PbFCl-type lanthanum fluorosulfide was studied in DFT (r2SCAN), where its maximum phonon frequency equals 398 cm^-1, its highest LO phonon frequency at Γ equals 395 cm^-1, its mean phonon frequency equals 198 cm^-1, its Debye temperature from the first moment of the phonon density of states equals 379 K, its widest gap in the phonon density of states equals 0 cm^-1 and its zero-point energy equals 36.8 meV atom⁻¹.

Ruddlesden–Popper NaLaTiO4 was studied in DFT (r2SCAN), where its maximum phonon frequency equals 921 cm^-1, its highest LO phonon frequency at Γ equals 921 cm^-1, its mean phonon frequency equals 310 cm^-1, its Debye temperature from the first moment of the phonon density of states equals 595 K, its widest gap in the phonon density of states equals 46 cm^-1 and its zero-point energy equals 57.7 meV atom⁻¹.